Calculated properties

Formula & Space group & Method & Remark & Result \\
\hline
ZrGe$_2$O$_6$ & P$\bar{3}$1m & rigid-ion Morse (force field) & without LO-TO splitting & highest optical phonon frequency at Γ 913 cm-1 \\
Co$_3$Pt$_2$ & P$\bar{3}$m1 & PBEsol & doubtful & net magnetization 1.1 μ_B/atom \\